Calculated properties

ωB97M-V without VV10//ωB97X-D3(BJ) predicts that gaseous CFBrI2 (name: bromofluorodiiodomethane) (remark: not checked against measurements) has a mean static electronic polarizability of 15.4 Å³. DFT (r2SCAN) gives self-trapped holes (a peroxide at charge +2) in amorphous Ga-Zn oxide (Ga:Zn = 5:1) (charge +2, as a peroxide ion, with O bonded to Ga at 1.88 Å, and O bonded to Ga at 1.87 Å, Ga at 1.89 Å) (remark: a learned potential made the glass) a O-O bond length of 1.475 Å, a highest harmonic wavenumber of the defect's atoms, with the host held of 897 cm-1 and a mean Bader charge of that O of -0.70 e. HSE06 on r2SCAN geometries predicts that an In atom (bonded to 5 O at 2.07 to 2.37 Å) in indium gallium oxide (amorphous, 1 In per 5 Ga) (pristine structure from quench run 1) (remark: such values missed their lab check, which had only other elements; a learned potential made the glass) has a quadrupole coupling C_Q of ¹¹⁵In of 413 MHz. RPBE//rev-vdW-DF2 predicts that SiBrI* dissociation into SiI* and Br* on the Si-terminated C49-TiSi2(021) surface (a < c < b) (remark: the surface itself rearranges) has an activation barrier from the adsorbed reactant of 0.20 eV. hybrid DFT (HSE06) gives a substitutional iron impurity at the silicon site in sinoite (disilicon dinitride oxide) (charge 0, spin 2, about C1 symmetry, nucleus: Fe with 1 O at 1.77 Å and 3 N at 1.81 to 1.88 Å, part of the defect and with the most spin) (remark: transition-metal guests' couplings missed their lab check; the orbital term is left out, and may be large) an isotropic ⁵⁷Fe hyperfine coupling a of -14.8 MHz and an axial ⁵⁷Fe hyperfine coupling b (A∥ = a + 2b) of 2.20 MHz. ωB97M-V/SMD//B3LYP-D4 gives In–O bond cleavage in In(OH)2(H2O)-OIn(OH)2(H2O) (a cluster model of In2O3) by HBr in aqueous solution (pathway with the new ligand coordinating to the metal first, 3 additional explicit waters, preformed etchant complex at 1 mol/L) (remark: this method missed its lab check; the change with temperature is unreliable; a structure keeps a stray imaginary mode; the metal has fewer neighbors than in many solids, so may react far more easily than its film; the metal may hold too few waters; ωB97M-V's barriers on metals are below measured ones; forms with a further bridge, which can be much lower, were left out) a Gibbs energy barrier at 80 °C (largest rise from the reactants or any minimum reached first) of 36.1 kJ/mol and a log10 of the Eyring rate per bond in s⁻¹ (80 °C, 1 mol/L of preassociated etchant) of 7.5. RPBE//rev-vdW-DF2 gives H2* dissociation to 2 H* on CO/Mo(110) at a coverage of 12.5 CO/nm² (A = 1.12 nm²) (remark: not checked against measurements) a reaction energy (each species adsorbed separately) of 0.04 eV. rev-vdW-DF2//r2SCAN+rVV10 gives the reaction tBuCOOH → C5H10O2(CH3)* (in which the surface's Si-C bond parts, with what it took from the surface in brackets; tBuCOOH = pivalic acid) on methylated amorphous SiO2 (a model of SiOCH), with 2.8 Si-CH3 and 1.4 OH per nm² (1.45 nm² cell) (remark: not checked against measurements; one patch of a glass that a learned potential made; the slab may have a lower form) a reaction energy (from the separated reactants to the adsorbed products) of -0.68 eV. transition-state theory on rev-vdW-DF2//r2SCAN+rVV10 predicts that the reaction Hf(NEtMe)4 → Hf(NEtMe)3* + NEtMe* (Hf(NEtMe)4 = tetrakis(ethylmethylamido)hafnium) on Ru(0001), with a quarter layer of O in hcp hollows (2×2) (1.01 nm² cell, gas at 10 Pa) (remark: this method missed its lab check on sticking probabilities; crowded by its periodic images; the product can fall back, so it assumes a further step that takes 1 s) has a log10 of the net rate per site in s⁻¹, ignoring competing reactions (150 °C) of 1.5, a log10 of the net rate per site in s⁻¹, ignoring competing reactions (250 °C) of 1.3, a log10 of the net rate per site in s⁻¹, ignoring competing reactions (350 °C) of 0.7 and a log10 of the net rate per site in s⁻¹, ignoring competing reactions (450 °C) of -1.9. r2SCAN+rVV10 gives bis(hexafluoroacetylacetonato)palladium adsorbed on bare Cu(111) (adsorbed as the whole molecule, 0.67 per square nanometre) a shortest bond from adsorbate Pd to surface Cu of 2.80 Å, a shortest bond from adsorbate O to surface Cu of 2.06 Å, a shortest bond from adsorbate C to surface Cu of 2.09 Å, a largest change in C-O bond length on adsorption of 0.114 Å, a largest change in Pd-O bond length on adsorption of 0.088 Å and a largest change in C-C bond length on adsorption of 0.053 Å. DFT (r2SCAN) predicts that a substitutional sulfur impurity at the oxygen site in beta-gallia (charge +2, on the O site with 3 Ga at 1.84 to 1.94 Å, atom: Ga with 3 O at 1.80 to 1.84 Å and 1 S at 2.25 Å, 2.2 Å from the defect) has a Bader charge of Ga (ground state) of 1.80 e and a change in the Bader charge of Ga (from the perfect crystal) of -0.11 e. DD-RSH-CAM gives a substitutional lithium impurity at the zinc site in indium gallium zinc oxide (space group #160) (remark: this charge state isn't settled) a distance from the Li atom to its nearest neighbour, O (charge +3) of 1.79 Å, a displacement of the Li atom from the lattice site (charge +3) of 0.55 Å, a distance from the Li atom to its nearest neighbour, O (charge +2) of 1.87 Å, a displacement of the Li atom from the lattice site (charge +2) of 0.52 Å, a distance from the Li atom to its nearest neighbour, O (charge -1) of 2.01 Å and a displacement of the Li atom from the lattice site (charge -1) of 0.01 Å. transition-state theory on optB88-vdW//r2SCAN+rVV10 predicts that the reaction O-H* + Ru(tmm)(CO)3 → O-Ru(CO)3(tmm·H)* (Ru(tmm)(CO)3 = tricarbonyl(trimethylenemethane)ruthenium) at a full inhibitor layer of (dimethylamino)trimethylsilane (bound by SiMe3(NMe2) + H* → SiC3H9* + C2H7N; 2.7 per nm²) on amorphous MoO3 with 4.1 OH per nm² (a model of molybdenum's native oxide) (1.46 nm² cell, gas at 10 Pa) (remark: not checked against measurements; a higher saddle may lie on the way; a surface atom is drawn up, over an unknown barrier; an unconfirmed saddle; one patch of a glass that a learned potential made; the product can fall back, so it assumes a further step that takes 1 s; with estimated vibrations) has a log10 of the net rate per site in s⁻¹, ignoring competing reactions (150 °C) of -12.2, a log10 of the net rate per site in s⁻¹, ignoring competing reactions (250 °C) of -12.4 and a log10 of the net rate per site in s⁻¹, ignoring competing reactions (350 °C) of -12.6. HSE06 on r2SCAN geometries predicts that a Zn atom (bonded to 5 O; 3.62 Å from the defect) at an O vacancy holding one H (charge +1; as H on metal; the missing O was bonded to 2 In and 1 Ga; nearest metals In at 2.0 Å, In at 2.1 Å, Ga at 3.0 Å, In at 3.3 Å and Zn at 3.3 Å) in amorphous In-Ga-Zn oxide (In:Ga:Zn = 1:2:1) (remark: such values missed their lab check; a learned potential made the glass) has a quadrupole coupling C_Q of ⁶⁷Zn of -27.3 MHz. ωB97M-V//ωB97X-D3(BJ) predicts that the gas-phase dissociative electron attachment e⁻ + ZrCl3(acac) → ZrCl2(acac) + Cl⁻ (acac: acetylacetonato) (remark: not checked against measurements) has a thermochemical threshold energy at 0 K of 0.73 eV. rev-vdW-DF2 predicts that the reaction Ta(CH3OH)N* → TaN* + CH3OH* on N-terminated ε-TaN(10-11) (remark: this method missed its lab check; the barrier may be far too high, as the path may not begin at the reactant's lowest pose) has an activation barrier from the adsorbed reactant of 1.12 eV.